Crystal	System	Method	Remark	Stable charge with the Fermi level at the VBM of β-Ga2O3 [e]	Stable charge state q for EF at conduction-band minimum of β-Ga2O3 [e]
an O vacancy near the interface of amorphous SiO2 on β-Ga2O3(010)	2.4 Å into the β-Ga2O3 from interface 1, at a site bonded to 4 Ga	TASK	one site in one model; shallow levels aren't counted	2	0.00